First-principles data

When a free-standing (101) film of 6 cation layers cut from tetragonal (P42/nmc) HfO2 (indexed on a 3.6 × 3.6 × 5.2 Å cell, bare, doped with 1 Be for Hf and 1 O vacancy per 45 Å² cell, dopants in the outermost cation layer) is calculated with one-shot HSE06 on r2SCAN+rVV10 orbitals and geometries (remark: not checked against measurements; the doped film is only metastable), the solution energy (taking up wurtzite BeO and giving off monoclinic HfO2) is 0.722 eV per Be.